According to r2SCAN meta-GGA, F occupying the oxygen site in a-InGaZnO₄ (O site with d(O–Ga) = 1.91 Å and d(O–In) = 2.14, 2.26, 2.33 Å in the defect-free cell) (remark: a learned potential made the glass; not checked against measurements; one site in one model) has a (+/−) transition level below the conduction band of -1.26 eV.